Formula & Space group & System & Functional & Result \\
\hline
Bi$_3$SnO$_7$ & C222$_1$ & - & r2SCAN+rVV10 & volume 14.5 Å³/atom \\
In2Si2O7 & C2/m & (110) surface & band alignment in G0W0 (on r2SCAN's bands) & electron affinity by G0W0 at the most stable face 3.70 eV \\
SrNb3Br9 & P-1 & - & r2SCAN meta-GGA & bulk modulus 9 GPa \\
LiVW3S8 & P63/mmc & - & r2SCAN meta-GGA & density 6.11 g/cm³; energy above competing phases 16 meV/atom; cohesive energy 5.17 eV/atom \\